Relaxed structures from a DFT study of Sn on Ga's site at the Ga core of the 30° Shockley partial in GaAs (F-43m)

They can include metastable forms and reference structures, such as a clean host or a free molecule. Learned potentials proposed many of the starting structures, and made any amorphous part.

The defect in the dipole's cell (As288Ga287Sn, charge +1), relaxed in r2SCAN:
576
Lattice="21.4436 -19.6645 0.9696 20.3312 19.6645 -0.8532 0 0 16.0337" pbc="T T T"
As 12.489 9.409 -0.361
Ga 28.73 10.226 -0.287
As 17.193 6.131 -0.184
As 24.154 6.116 -0.152
Ga 19.511 6.939 -0.151
Ga 26.46 6.933 -0.205
As 19.486 9.394 -0.164
As 26.432 9.386 -0.209
Ga 14.821 10.219 -0.234
Ga 21.799 10.212 -0.158
As 14.851 12.679 -0.206
Ga 24.116 13.484 -0.15
As 21.913 2.846 -0.072
Ga 17.259 3.679 -0.118
Ga 24.218 3.661 -0.098
As 21.806 12.665 -0.122
Ga 17.179 13.495 -0.132
As 24.139 15.936 -0.075
Ga 22.025 0.392 0.045
As 17.249 15.948 -0.046
Ga 19.578 16.786 -0.019
As 12.971 -0.456 0.142
Ga 15.216 0.412 0.053
Ga 26.861 -2.863 0.237
Ga 12.991 -2.917 0.288
As 29.292 -6.936 0.401
As 31.641 -3.584 0.394
Ga 10.736 -6.304 0.47
Ga 31.618 -6.065 0.495
As 10.76 -3.895 0.476
As 8.396 -7.006 0.596
Ga 6.103 -2.896 0.72
Ga 33.995 -2.804 0.861
As 6.141 -0.424 0.859
Ga 3.904 0.447 0.966
As 41.223 -0.419 1.099
Ga 38.933 0.416 1.16
As 4.221 2.887 1.204
As 34.161 -0.363 1.279
Ga 6.582 3.689 1.267
As 6.636 6.146 1.369
Ga 34.489 3.747 1.506
As 34.528 6.189 1.536
Ga 8.98 6.932 1.556
Ga 11.321 10.257 1.615
As 11.427 2.81 1.682
As 32.19 2.994 1.675
As 13.686 6.131 1.72
Ga 29.914 6.993 1.671
As 29.9 9.433 1.69
As 9.585 -0.62 1.764
Ga 13.742 3.674 1.797
Ga 27.682 3.672 1.849
As 27.626 6.13 1.788
Ga 16.012 6.946 1.803
Ga 22.989 6.928 1.848
As 15.994 9.402 1.783
As 22.968 9.384 1.828
Ga 18.314 10.219 1.829
Ga 25.278 10.207 1.799
As 25.268 12.656 1.832
As 25.386 2.846 1.906
As 18.432 2.853 1.909
Ga 20.744 3.663 1.919
As 20.678 6.118 1.858
As 18.336 12.673 1.873
Ga 20.652 13.498 1.885
As 23.219 -0.425 2.047
As 30.042 -0.409 1.955
Ga 25.521 0.393 2.007
As 20.709 15.95 1.975
Ga 23.026 16.782 1.956
As 16.278 -0.417 2.113
Ga 11.768 0.397 2.075
Ga 18.576 0.403 2.069
As 18.73 -16.786 2.209
Ga 21.041 -15.954 2.175
As 21.044 -3.688 2.19
Ga 16.412 -2.87 2.217
Ga 23.356 -2.876 2.192
As 21.106 -13.501 2.251
Ga 16.499 -12.669 2.312
Ga 23.426 -12.683 2.261
As 16.505 -10.219 2.335
As 23.449 -10.228 2.289
Ga 18.813 -9.406 2.291
Ga 25.773 -9.414 2.333
As 18.791 -6.954 2.274
As 25.767 -6.958 2.306
Ga 21.102 -6.141 2.257
As 14.119 -3.704 2.307
As 28.051 -3.681 2.285
Ga 30.371 -2.821 2.321
Ga 14.161 -6.158 2.352
Ga 28.091 -6.136 2.378
Ga 9.561 -3.008 2.407
Ga 32.169 0.654 2.377
As 30.445 -10.257 2.483
Ga 11.885 -9.44 2.465
As 11.866 -6.998 2.495
As 32.789 -6.932 2.534
Ga 7.241 -6.196 2.613
As 7.254 -3.753 2.669
Ga 7.497 0.417 2.745
Ga 35.128 -6.144 2.755
As 35.187 -3.688 2.842
Ga 37.54 -2.883 2.935
As 2.833 -0.421 2.975
Ga 0.549 0.427 3.034
As 37.788 -0.433 3.146
Ga 35.505 0.369 3.244
As 7.797 2.83 3.259
As 35.616 2.857 3.46
Ga 10.17 3.588 3.608
As 10.162 6.073 3.594
Ga 33.382 6.989 3.56
As 12.485 9.406 3.647
Ga 31.085 3.845 3.69
As 31.053 6.26 3.679
Ga 12.488 6.932 3.697
Ga 28.756 10.226 3.713
As 14.926 2.852 3.845
As 28.843 2.858 3.841
As 17.185 6.122 3.823
As 24.169 6.107 3.84
Ga 19.504 6.93 3.849
Ga 26.474 6.94 3.798
As 19.482 9.388 3.834
As 26.451 9.394 3.783
Ga 14.81 10.225 3.767
Ga 21.785 10.226 3.799
As 14.839 12.686 3.804
Ga 24.137 13.498 3.848
As 21.917 2.846 3.931
Ga 17.251 3.666 3.893
Ga 24.223 3.651 3.903
As 21.82 12.676 3.875
Ga 17.166 13.499 3.872
As 24.185 15.953 3.927
Ga 22.061 0.394 4.042
Ga 28.913 0.376 3.98
As 17.23 15.951 3.972
Ga 19.554 16.79 3.986
As 19.766 -0.422 4.063
As 26.628 -0.426 4.056
Ga 15.058 0.408 4.087
As 22.184 -16.779 4.173
Ga 17.577 -15.962 4.23
Ga 24.513 -15.949 4.184
As 17.579 -3.692 4.217
As 24.531 -3.695 4.22
Ga 19.88 -2.874 4.185
As 12.734 -0.436 4.197
As 17.64 -13.504 4.299
As 24.584 -13.496 4.269
Ga 19.95 -12.683 4.264
Ga 26.916 -12.683 4.332
As 19.966 -10.227 4.292
Ga 22.282 -9.412 4.29
As 15.33 -6.964 4.34
As 22.266 -6.958 4.271
Ga 17.634 -6.144 4.279
Ga 24.586 -6.147 4.295
Ga 12.945 -2.884 4.299
Ga 26.848 -2.87 4.253
As 13.053 -10.241 4.437
As 26.949 -10.223 4.351
Ga 15.353 -9.412 4.351
As 29.297 -6.933 4.409
As 31.658 -3.582 4.399
Ga 29.282 -9.405 4.46
Ga 10.679 -6.139 4.486
Ga 31.625 -6.064 4.5
As 10.641 -3.661 4.499
As 8.39 -6.991 4.601
Ga 6.176 -2.896 4.72
As 6.418 -0.434 4.816
Ga 34.036 -2.842 4.853
Ga 4.093 0.422 4.936
Ga 32.255 0.649 4.86
As 41.15 -0.415 5.126
Ga 38.861 0.421 5.202
As 4.25 2.876 5.202
As 34.379 -0.43 5.275
Ga 6.597 3.68 5.26
As 6.647 6.14 5.365
Ga 34.511 3.753 5.485
As 34.536 6.193 5.544
As 32.228 2.974 5.638
Ga 8.985 6.932 5.558
Ga 11.322 10.259 5.624
As 11.384 2.786 5.713
As 13.672 6.112 5.733
Ga 29.91 7.003 5.71
As 23.029 9.336 5.731
As 29.896 9.441 5.713
Ga 13.721 3.648 5.814
Ga 27.673 3.676 5.828
As 27.623 6.134 5.797
Ga 16.001 6.931 5.808
Ga 23 6.87 5.849
As 15.974 9.392 5.784
Ga 18.284 10.224 5.8
Ga 25.331 10.212 5.802
As 25.266 12.655 5.841
As 30.243 -0.352 5.948
As 25.378 2.848 5.918
As 18.435 2.851 5.915
Ga 20.748 3.652 5.925
As 20.676 6.111 5.86
As 18.33 12.674 5.876
Ga 20.635 13.52 5.852
Ga 23.037 16.791 5.945
Ga 18.594 0.4 6.04
Ga 25.483 0.393 6.047
As 20.714 15.965 5.968
As 16.302 -0.424 6.06
As 23.192 -0.427 6.075
As 18.715 -16.783 6.221
Ga 21.031 -15.953 6.187
As 21.04 -3.69 6.205
Ga 16.413 -2.876 6.21
Ga 23.351 -2.878 6.204
As 21.101 -13.499 6.261
Ga 16.505 -12.666 6.318
Ga 23.421 -12.676 6.271
As 16.506 -10.217 6.348
As 23.45 -10.221 6.298
Ga 18.814 -9.405 6.302
Ga 25.776 -9.407 6.343
As 18.789 -6.954 6.288
As 25.775 -6.949 6.314
Ga 14.166 -6.162 6.346
Ga 21.1 -6.142 6.27
As 14.121 -3.71 6.285
As 28.075 -3.661 6.289
Ga 30.399 -2.784 6.319
Ga 11.629 0.385 6.271
Ga 11.884 -9.444 6.441
As 11.868 -7.003 6.436
Ga 28.103 -6.122 6.384
As 30.448 -10.258 6.49
As 32.786 -6.931 6.546
Ga 7.244 -6.206 6.631
Ga 9.53 -3.005 6.624
As 7.23 -3.768 6.714
Ga 35.123 -6.142 6.775
As 35.172 -3.685 6.878
As 2.872 -0.41 6.913
Ga 7.355 0.44 6.945
Ga 37.519 -2.871 6.956
Ga 0.581 0.426 6.99
As 37.705 -0.414 7.202
As 9.519 -0.613 7.255
Ga 35.408 0.446 7.334
As 7.76 2.858 7.287
As 35.6 2.903 7.481
Ga 10.149 3.606 7.631
As 10.154 6.084 7.606
Ga 33.375 6.994 7.567
Ga 31.087 3.726 7.675
As 31.073 6.179 7.677
Ga 12.485 6.935 7.708
As 12.488 9.409 7.656
Ga 28.741 10.226 7.73
As 28.815 2.882 7.839
As 17.177 6.118 7.833
Ga 26.471 6.926 7.811
As 26.441 9.381 7.807
Ga 14.817 10.222 7.783
As 14.848 12.68 7.811
Ga 29 0.436 7.913
As 14.942 2.846 7.852
As 21.913 2.844 7.945
Ga 24.221 3.65 7.919
Ga 17.254 3.665 7.899
As 24.162 6.109 7.865
Ga 19.503 6.88 7.866
As 19.353 9.346 7.854
Sn 21.807 10.208 7.858
As 21.805 12.809 7.895
Ga 17.173 13.499 7.885
Ga 24.169 13.512 7.865
As 24.146 15.955 7.941
As 26.7 -0.414 8.033
As 17.247 15.95 7.97
Ga 19.574 16.789 7.997
As 19.723 -0.42 8.082
Ga 15.214 0.407 8.07
Ga 22.025 0.389 8.062
As 22.192 -16.781 8.172
Ga 17.578 -15.957 8.247
Ga 24.521 -15.953 8.182
As 17.562 -3.688 8.228
As 24.541 -3.687 8.226
Ga 19.867 -2.872 8.195
As 12.969 -0.459 8.159
As 17.639 -13.5 8.31
As 24.588 -13.499 8.268
Ga 19.95 -12.681 8.275
Ga 26.921 -12.694 8.333
As 19.97 -10.226 8.301
Ga 22.285 -9.41 8.299
As 22.272 -6.955 8.279
Ga 17.621 -6.141 8.29
Ga 24.592 -6.141 8.302
Ga 12.991 -2.919 8.304
Ga 26.861 -2.862 8.254
As 13.032 -10.221 8.447
As 26.95 -10.23 8.357
Ga 15.342 -9.412 8.36
As 15.314 -6.96 8.352
As 29.293 -6.936 8.418
As 31.641 -3.584 8.411
Ga 29.281 -9.409 8.467
Ga 10.738 -6.304 8.487
Ga 31.619 -6.065 8.511
As 10.76 -3.895 8.493
As 8.398 -7.006 8.613
Ga 6.114 -2.886 8.736
Ga 33.995 -2.804 8.877
As 6.144 -0.417 8.876
Ga 3.904 0.448 8.983
As 41.223 -0.417 9.115
Ga 38.932 0.416 9.177
As 4.221 2.888 9.22
As 34.161 -0.364 9.296
Ga 6.582 3.69 9.284
As 6.636 6.146 9.386
Ga 34.489 3.747 9.522
As 34.528 6.189 9.553
Ga 8.98 6.932 9.574
Ga 11.322 10.257 9.635
As 11.427 2.809 9.7
As 32.19 2.994 9.692
As 13.684 6.129 9.739
Ga 29.915 6.994 9.689
As 29.898 9.434 9.712
As 9.585 -0.62 9.781
Ga 13.741 3.672 9.815
As 27.628 6.13 9.808
Ga 16.01 6.94 9.827
As 15.978 9.399 9.807
Ga 25.332 10.216 9.83
As 25.385 2.848 9.928
As 18.43 2.85 9.928
Ga 20.744 3.652 9.939
Ga 27.683 3.671 9.867
As 20.675 6.111 9.886
Ga 22.999 6.873 9.879
Ga 18.285 10.23 9.9
As 18.326 12.679 9.894
As 25.271 12.661 9.859
As 30.042 -0.409 9.971
Ga 25.521 0.394 10.026
As 23.032 9.341 9.977
Ga 20.631 13.522 9.956
As 20.705 15.967 10
Ga 23.029 16.785 9.981
As 16.277 -0.419 10.131
As 23.219 -0.424 10.065
Ga 11.769 0.396 10.093
Ga 18.575 0.4 10.087
As 18.729 -16.786 10.225
Ga 21.041 -15.955 10.192
As 21.044 -3.688 10.207
Ga 16.411 -2.871 10.234
Ga 23.356 -2.876 10.209
As 21.106 -13.502 10.268
Ga 16.499 -12.669 10.329
Ga 23.426 -12.684 10.278
As 23.45 -10.228 10.306
Ga 18.813 -9.406 10.307
Ga 25.773 -9.414 10.349
As 18.79 -6.954 10.291
As 25.767 -6.958 10.323
Ga 21.102 -6.141 10.274
As 14.118 -3.705 10.324
As 28.051 -3.68 10.301
Ga 30.371 -2.822 10.337
As 16.504 -10.219 10.352
Ga 14.16 -6.159 10.369
Ga 28.091 -6.136 10.395
Ga 9.563 -3.007 10.425
Ga 32.169 0.654 10.394
As 30.446 -10.257 10.501
Ga 11.884 -9.441 10.484
As 11.865 -6.998 10.513
As 32.79 -6.932 10.552
Ga 7.25 -6.194 10.633
As 7.255 -3.751 10.687
Ga 35.128 -6.144 10.775
Ga 7.499 0.419 10.764
As 35.187 -3.689 10.86
Ga 37.54 -2.883 10.956
As 2.834 -0.418 10.993
Ga 0.548 0.426 11.054
As 37.789 -0.433 11.163
Ga 35.505 0.368 11.261
As 7.797 2.831 11.277
As 35.616 2.857 11.477
Ga 10.171 3.588 11.626
As 10.162 6.073 11.611
Ga 33.382 6.988 11.578
Ga 31.085 3.845 11.706
As 31.053 6.26 11.697
Ga 12.488 6.932 11.718
As 12.485 9.406 11.668
Ga 28.756 10.226 11.74
As 17.185 6.122 11.845
Ga 26.474 6.94 11.818
As 26.451 9.395 11.829
Ga 14.81 10.225 11.802
As 14.839 12.686 11.825
As 14.926 2.852 11.863
As 28.843 2.858 11.859
Ga 17.251 3.665 11.913
Ga 24.223 3.651 11.93
As 24.169 6.108 11.885
Ga 19.504 6.929 11.884
As 19.482 9.388 11.87
Ga 21.785 10.226 11.919
As 21.82 12.677 11.912
Ga 17.166 13.498 11.909
Ga 24.137 13.498 11.883
As 24.184 15.953 11.949
Ga 28.913 0.376 11.997
As 21.917 2.847 11.953
As 17.229 15.951 11.993
Ga 19.553 16.79 12.021
As 19.766 -0.422 12.081
As 26.628 -0.426 12.074
Ga 15.058 0.408 12.104
Ga 22.061 0.394 12.06
As 22.184 -16.78 12.19
Ga 17.577 -15.962 12.247
Ga 24.513 -15.95 12.201
As 17.579 -3.692 12.235
As 24.531 -3.694 12.237
Ga 19.88 -2.874 12.202
As 12.734 -0.436 12.215
As 17.64 -13.504 12.315
As 24.584 -13.496 12.285
Ga 19.95 -12.683 12.281
Ga 26.915 -12.684 12.349
As 19.966 -10.227 12.309
Ga 22.282 -9.412 12.306
As 22.266 -6.958 12.288
Ga 17.634 -6.144 12.296
Ga 24.586 -6.147 12.312
Ga 12.945 -2.884 12.317
Ga 26.848 -2.87 12.27
As 26.949 -10.223 12.368
Ga 15.353 -9.412 12.368
As 15.33 -6.964 12.358
As 29.297 -6.933 12.425
As 31.658 -3.582 12.416
As 13.054 -10.241 12.455
Ga 29.282 -9.406 12.477
Ga 10.679 -6.139 12.505
Ga 31.625 -6.064 12.518
As 10.641 -3.661 12.518
As 8.39 -6.991 12.623
Ga 6.175 -2.896 12.74
As 6.418 -0.434 12.834
Ga 34.036 -2.842 12.871
Ga 32.255 0.649 12.877
Ga 4.092 0.421 12.956
As 41.15 -0.415 13.148
Ga 38.861 0.421 13.22
As 4.25 2.876 13.219
As 34.379 -0.43 13.292
Ga 6.597 3.68 13.278
As 6.646 6.14 13.382
Ga 34.511 3.753 13.501
As 34.536 6.193 13.561
Ga 8.985 6.932 13.575
Ga 11.32 10.259 13.644
As 11.385 2.786 13.731
As 32.229 2.974 13.655
Ga 29.908 7.003 13.727
As 29.899 9.44 13.735
Ga 13.722 3.649 13.832
Ga 27.673 3.678 13.845
As 13.674 6.113 13.751
As 27.621 6.135 13.818
Ga 16.004 6.935 13.833
As 15.99 9.395 13.809
Ga 25.276 10.202 13.835
As 25.379 2.847 13.94
As 18.437 2.854 13.933
Ga 20.748 3.663 13.945
As 20.68 6.118 13.888
Ga 22.991 6.926 13.879
As 22.967 9.382 13.881
Ga 18.312 10.213 13.871
As 25.262 12.65 13.869
As 18.339 12.668 13.898
Ga 20.654 13.497 13.923
As 30.243 -0.352 13.965
As 20.716 15.95 13.993
Ga 23.033 16.788 13.971
As 16.303 -0.423 14.077
As 23.193 -0.427 14.093
Ga 18.594 0.403 14.058
Ga 25.483 0.393 14.066
As 18.715 -16.783 14.238
Ga 21.031 -15.953 14.205
As 21.04 -3.69 14.222
Ga 16.413 -2.875 14.227
Ga 23.351 -2.878 14.221
As 21.101 -13.499 14.278
Ga 16.505 -12.666 14.335
Ga 23.421 -12.676 14.288
As 23.45 -10.221 14.314
Ga 18.814 -9.405 14.319
As 18.789 -6.954 14.305
As 25.775 -6.949 14.331
Ga 21.1 -6.142 14.286
As 14.121 -3.709 14.302
As 28.075 -3.661 14.305
Ga 30.399 -2.784 14.336
Ga 11.628 0.385 14.289
As 16.506 -10.217 14.364
Ga 25.776 -9.407 14.36
Ga 14.166 -6.162 14.363
Ga 28.103 -6.122 14.401
As 30.447 -10.258 14.507
Ga 11.886 -9.443 14.459
As 11.869 -7.003 14.454
As 32.786 -6.931 14.563
Ga 9.528 -3.006 14.642
Ga 7.235 -6.209 14.652
As 7.228 -3.771 14.733
Ga 35.122 -6.142 14.796
As 35.171 -3.685 14.896
As 2.871 -0.413 14.931
Ga 37.519 -2.872 14.977
Ga 0.582 0.427 15.01
Ga 7.353 0.438 14.964
As 37.704 -0.414 15.22
As 9.518 -0.613 15.272
As 7.759 2.856 15.305
Ga 35.408 0.447 15.352
As 35.6 2.903 15.498
Ga 10.148 3.606 15.648
As 10.153 6.084 15.622
Ga 33.375 6.993 15.584
Ga 31.088 3.726 15.692
As 31.073 6.179 15.694
Ga 12.485 6.936 15.725
Ga 29.001 0.437 15.929
As 14.947 2.851 15.868
As 28.815 2.882 15.856
As 26.702 -0.415 16.05
As 19.724 -0.419 16.098
As 22.193 -16.78 16.189
Ga 24.521 -15.952 16.199
As 17.562 -3.687 16.245
As 24.541 -3.687 16.243
Ga 19.867 -2.871 16.212
Ga 17.578 -15.956 16.264
As 17.639 -13.5 16.327
As 24.587 -13.499 16.285
Ga 19.95 -12.681 16.292
As 19.97 -10.226 16.318
Ga 22.285 -9.41 16.316
As 22.272 -6.955 16.296
Ga 17.622 -6.141 16.307
Ga 24.592 -6.142 16.319
Ga 26.921 -12.694 16.35
As 26.949 -10.23 16.374
Ga 15.343 -9.411 16.377
As 15.315 -6.96 16.369
As 13.035 -10.221 16.463
Ga 29.28 -9.409 16.484
